Zn₂Co₂Mn in R-3m, rhombohedral / r2SCAN / Co–Co nearest-neighbor distance 2.42 angstrom / Co–Zn nearest-neighbor distance 2.46 angstrom / Mn–Co nearest-neighbor distance 2.53 angstrom
Sr2TiTaO6 in P4/mmm / r2SCAN+U / ħω_p 2.65 eV / Fermi velocity vF (rms) 5.07 ×10⁵ m/s / ρ0 × λ 36.6 ×10⁻¹⁶ Ω m² / smallest principal plasma frequency 0.09 eV / Drude plasma energy (maximum over directions) 3.25 eV / ρλ along the most favorable axis 24.4 ×10⁻¹⁶ Ω m²
SnGaAu₄Sb₂ in I4/mmm, tetragonal / r2SCAN / 5d-projected local density of states at the Fermi level per eV per gold atom 0.097 / 4s-projected local density of states at the Fermi level per eV per gallium atom 0.090 / 4p-projected local density of states at the Fermi level per eV per gallium atom 0.38 / 5s-projected local density of states at the Fermi level per eV per tin atom 0.047 / 5p-projected local density of states at the Fermi level per eV per tin atom 0.68 / 5s-projected local density of states at the Fermi level per eV per antimony atom 0.048
HgNpO₈Te₂ in C2/m, monoclinic / r2SCAN+rVV10 / E(VB) − E(VB−1) in the spin channel of the valence-band maximum 0.60 eV